{"compound": "Co10GeB3", "space_group": "Fm-3m", "system": "Cd in dilute solid solution", "method": "r2SCAN", "ΔH_sol(Cd) [eV]": 1.30, "Cd solution enthalpy at saturation [eV]": 1.30, "ΔV per Cd atom [Å^3]": 6.8}
{"compound": "Ta5Au", "space_group": "Cmmm", "system": "dilute Cd solute", "method": "r2SCAN", "ΔH_sol(Cd) [eV]": 0.25, "Cd solution enthalpy at saturation [eV]": 0.34, "ΔV per Cd atom [Å^3]": 1.4}
{"compound": "Ti4MoC4", "space_group": "I4/m", "system": "Cd in dilute solid solution", "method": "r2SCAN", "ΔH_sol(Cd) [eV]": 2.63, "Cd solution enthalpy at saturation [eV]": 2.63, "ΔV per Cd atom [Å^3]": 5.5}
{"compound": "Ru3Si", "space_group": "P4/mmm", "system": "Cd in dilute solid solution", "method": "r2SCAN", "ΔH_sol(Cd) [eV]": 0.48, "Cd solution enthalpy at saturation [eV]": 0.48, "ΔV per Cd atom [Å^3]": 5.7}